Computed values

- manganese nitride Mn4N (Pm-3m): GGA-PBE (remark: doubtful) magnetic moment per atom 0.3 Bohr magnetons per atom; vs experiment: saturation moment per atom 0.24 μB (0 K, magnetization)
- MgSiO3 (R3c): GGA-PBE low-frequency dielectric constant 14; vs experiment: MgSiO3 (phase not stated): static permittivity 6 (ceramic, at 1 MHz)